{"compound": "zincblende GaSb", "space_group": "F-43m", "system": "Ta-for-Ga substitution (Ta_{Ga}), μi = μi(pure element) for every species", "method": "rev-vdW-DF2 with HSE06 band edges", "remark": "an unsure finite-size correction; not checked against measurements", "formation energy with Fermi level in mid gap [eV]": 3.06, "most stable charge with Fermi level in mid gap [e]": 0.00}